Simulation summary

With r²SCAN+D4, we obtain for Pr₇O₈Te₂ (space group R3̄m, No. 166) an enthalpy of formation of -3.19 eV per atom.

With r²SCAN, we obtain for YZrF₇ (yttrium zirconium fluoride) (space group P2₁, No. 4) an enthalpy of formation of -4.22 eV per atom.

With r²SCAN, we obtain for Ti₂TaCN₂ (space group P4/nmm, No. 129) (anion: N) a ΔE_rxn for hydrolytic decomposition yielding NH₃ of -1.05 eV per H₂O.

Calculations on ZnInAl4As5Te (space group Pmc21) with r²SCAN yield a net spin moment of 0.00 μ_B/atom.

With r²SCAN, we obtain for the (112̄6) surface of MnTi₃Te₆ (manganese titanium telluride) (space group R3̄, No. 148) an electron work function of 4.75 eV.

Calculations on CaBeSi₂S₆ (space group P4/nbm, No. 125) with r²SCAN+rVV10 yield a Wulff shape elongation of 2.9, an equilibrium crystal shape (ECS) flatness of 1, a proportion of the equilibrium particle surface occupied by the dominant facet type of 69 %, a weighted surface energy of the Wulff shape of 0.40 J/m², an E_form (5 nm NP) of -1.098 eV per atom and a sphericity of the equilibrium crystal shape of 0.78.

With r²SCAN, we obtain for the (101) surface of CuBe₂GaSe₄ (copper beryllium gallium selenide) (space group I4̄, No. 82) a surface formation energy of 0.73 J/m².

With r²SCAN, we obtain for MnTi₂O₆ (manganese titanium oxide) (space group Pnnm, No. 58) an enthalpy of formation of -2.87 eV per atom.